DFT results

fluorite-type CaF2, diffusion of interstitial La, +3 charge state | HSE06 hybrid DFT | 3D migration barrier 3.10 eV
ordered BaZr0.125Ti0.875O3 (space group I4mm), Ba vacancy (V_Ba) diffusion, ion charge: 2, path: the easiest | HSE06 on a learned potential's paths | migration barrier 4.23 eV
GaP, Sb migration by the interstitial mechanism, zinc-blende, charge -1 | RPA+ on HSE06's orbitals | 3D migration barrier 1.72 eV
bixbyite In2O3, diffusion of interstitial Ca, +2 charge state | HSE06 hybrid DFT | 3D migration barrier 1.34 eV
zinc-blende CdTe, diffusion of interstitial He, neutral | RPA+ on r2SCAN's orbitals (remark: this method missed its lab check) | 3D migration barrier 0.40 eV
rock-salt MgO, vacancy-assisted diffusion of substitutional Li on Mg sites, -3 charge state | HSE06 hybrid DFT (remark: The guest and the vacancy have formal charges of one sign, so they may repel, and be kept together only by the definition) | 3D migration barrier 1.38 eV | highest transition-state energy among solute hops 0.88 eV
monoclinic HfO2, diffusion of interstitial Ni, +2 charge state | HSE06 hybrid DFT (remark: At the highest saddle the closed shell isn't the lowest electronic state; If the spin changes on the way, to 2 unpaired electrons, the barrier in r2SCAN could be as low as 3.27 eV; If the spin changes on the way, to 2 unpaired electrons, the barrier in HSE06 could be as low as 3.10 eV) | migration energy in the (1 0 0) plane 3.87 eV
ZrO2 (space group P21/c), Fe migration by the interstitial mechanism, monoclinic, charge +3, unpaired electrons: 3 | r2SCAN meta-GGA (remark: If the spin changes on the way, to 5 unpaired electrons, the barrier in r2SCAN could be as low as 2.87 eV; If the spin changes on the way, to 5 unpaired electrons, the barrier in HSE06 could be as low as 2.59 eV) | migration barrier along [1 0 1] 3.16 eV | three-dimensional diffusion barrier (upper limit) 3.50 eV
TiO2 (space group P42/mnm), Pt migration by the interstitial mechanism, rutile, charge +2 | r2SCAN meta-GGA | migration barrier along [0 0 1] 1.04 eV | three-dimensional diffusion barrier (upper limit) 1.60 eV
SiC (space group F-43m), Sn migration by the vacancy mechanism, 3C, on Si's site, paired with a vacancy of Si, charge +1, unpaired electrons: 1 | r2SCAN meta-GGA | 3D migration barrier 7.26 eV | highest transition-state energy among solute hops 6.07 eV
zinc-blende AlAs, diffusion of interstitial C, -2 charge state | r2SCAN meta-GGA | 3D migration barrier 0.94 eV
zinc-blende ZnS, diffusion of interstitial Br, +1 charge state | HSE06 hybrid DFT (remark: this method missed its lab check) | 3D migration barrier 0.86 eV
zircon-type ZrSiO4, diffusion of interstitial Co, +3 charge state | r2SCAN meta-GGA (remark: At the highest saddle the closed shell isn't the lowest electronic state; If the spin changes on the way, to 4 unpaired electrons, the barrier in r2SCAN could be as low as 1.07 eV; If the spin changes on the way, to 4 unpaired electrons, the barrier in HSE06 could be as low as 0.86 eV; If the spin changes on the way, to 2 unpaired electrons, the barrier in r2SCAN in the smaller cell could be as low as 1.23 eV) | migration barrier along [0 0 1] 1.95 eV | three-dimensional diffusion barrier (upper limit) 3.92 eV
hexagonal BN, diffusion of interstitial O, neutral | r2SCAN meta-GGA | migration energy in the (0 0 1) plane 0.59 eV | three-dimensional diffusion barrier (upper limit) 1.96 eV
fluorite-type SrCl2, Cl vacancy (V_Cl) diffusion, +1 charge state | RPA+ on HSE06's orbitals | barrier height for a single migration step of 3.50 Å (shortest jump length) 0.22 eV
rhombohedral LiTaO3, diffusion of interstitial Ni, +2 charge state, unpaired electrons: 2 | HSE06 hybrid DFT (remark: this method missed its lab check) | diffusion barrier in the (0 0 1) plane 1.95 eV
rutile SnO2, diffusion of interstitial Ti, +3 charge state, unpaired electrons: 1 | RPA+ on r2SCAN's orbitals (remark: At the lowest form or the saddle a carrier is only weakly bound, and spreads over much of the supercell; r2SCAN's gap at that k-point is only 0.37 eV in one structure, and the RPA is unsure at small gaps; r2SCAN's own value at that k-point differs by 0.65 eV from that with the cell's usual sampling, so the defect's levels disperse or its state differs; The program warned of lost_moment; this method missed its lab check) | migration barrier along [0 0 1] 0.88 eV
Ba4HfTi3O12 (space group I4mm), Ba migration by the vacancy mechanism, charge: 2, path: the easiest | HSE06 on a learned potential's paths | migration barrier 4.40 eV
garnet Y3Al5O12, diffusion of interstitial Hf, +4 charge state | r2SCAN meta-GGA (remark: r2SCAN's barrier changed by -0.31 eV from the smaller supercell to the larger, so it may not be converged in the cell's size; In r2SCAN a form with the displaced host atom further from the guest, or the host further rearranged, lies up to 0.2 eV below the lowest compact form) | 3D migration barrier 1.98 eV
CsErS2 (space group P63/mmc), S migration by the interstitial mechanism, path: the easiest | HSE06 on a learned potential's paths | migration barrier 0.45 eV
α-quartz GeO2, vacancy-assisted diffusion of substitutional N on O sites, +1 charge state | HSE06 hybrid DFT (remark: r2SCAN's barrier changed by -0.34 eV from the smaller supercell to the larger, so it may not be converged in the cell's size; In r2SCAN a form with the empty site further from the guest, or the host further rearranged, lies up to 1.4 eV below the lowest compact form; The r2SCAN search in 243 sites also met a path whose top is at only about 2.0 eV) | 3D migration barrier 2.96 eV
α-quartz SiO2, diffusion of interstitial Al, +1 charge state | HSE06 hybrid DFT | migration barrier along [0 0 1] 1.19 eV
ZnSe, Cl migration by the interstitial mechanism, zinc-blende, charge -1 | HSE06 hybrid DFT (remark: this method missed its lab check) | 3D migration barrier 0.86 eV
AlN (space group P63mc), Ca migration by the interstitial mechanism, wurtzite, charge +2 | r2SCAN meta-GGA | migration energy in the (0 0 1) plane 0.72 eV | three-dimensional diffusion barrier (upper limit) 2.07 eV